DFT results

rosiaite (PbSb2O6)
functional: r²SCAN
electron density of states mass: 0.43 m_e
effective density of conduction states at 300 K: 7.1e+18 per cm³
distance to the next conduction band: 2.78 eV
hole mass: 0.73 m_e
hole density of states mass: 1.2 m_e
effective density of valence states at 300 K: 3.2e+19 per cm³

Ca3 Hf2 P6 Sc1 (C2/m)
functional: r²SCAN
absorption of a small sphere in water (400 to 700 nm): 19 μm²/μm³
absorption of a small sphere in water (700 to 1350 nm): 5.9 μm²/μm³

Li2 Mn3 O7 (P-1)
functional: r2SCAN+U shifted to the HSE06 gap
onset of direct absorption at 1 per μm: 3.60 eV
calculated onset above band gap: 0.16 eV
onset of direct absorption at 10 per μm: 4.15 eV
direct absorption at 589 nm: 0.00 per μm
efficiency of an ideal solar cell 0.5 μm thick by direct absorption: 0.8 %

Co3 Ga1 Mg2 (P63/mmc)
functional: r²SCAN
reflectance (450 nm): 54 %
reflectance (550 nm): 51 %
reflectance (633 nm): 57 %
reflectance (650 nm): 59 %

K4CdNp3O12 (Im-3m)
functional: r²SCAN
volume: 15.4 Å³/atom

CuAuZn2 (I-4m2)
functional: r²SCAN
mean interband ε2 from 800 to 2500 nm: 31

O3 Pd1 Te1 (P21/m)
functional: r2SCAN+rVV10
electron mass within layers: 0.99 m_e
electron density of states mass: 0.84 m_e
effective density of conduction states at 300 K: 1.9e+19 per cm³
distance to the next conduction band: 0.46 eV
hole mass: 1.6 m_e
hole mass within layers: 1.3 m_e

F8 K6 Pb1 (R-3)
functional: r²SCAN
mean Bader basin volume (K): 19.0 Å³
mean Bader basin volume (Pb): 20.3 Å³
mean Bader basin volume (F): 17.4 Å³

Ba3LaO4 (I4/mmm)
functional: r²SCAN
unscreened plasma energy of free electrons: 3.27 eV
least unscreened plasma energy over polarisations: 2.80 eV
lowest plasmon: 1.74 eV
width of clear window above plasmon: 2.56 eV
sunlight absorbed by an opaque piece: 58 %
daylight through a 10 nm film: 93 %

Ag5 Al7 (Pmm2)
functional: r²SCAN
elastic constant (C44): 29.3 GPa
elastic constant (C55): 15.8 GPa
elastic constant (C66): 39.9 GPa

S2 Se2 Sn3 (C2/m)
functional: HSE06
calculated band gap: 0.95 eV

Cl3 F10 K3 Sn5 (Cmcm)
functional: r2SCAN+rVV10
formation energy: -2.42 eV/atom